Crystal; Method; Hirshfeld charge of Ta in the first reactant [e]; Length of the reacting Cl–H bond in the second reactant [Å]; Second-reactant Mayer bond order for the Cl–H bond that undergoes reaction; Hirshfeld partial charge on the Cl atom of the second reactant [e]
gas-phase oxidative addition TaHCp2 + HCl → TaH2Cp2Cl; ωB97X-D3(BJ); 0.24; 1.28; 0.99; -0.13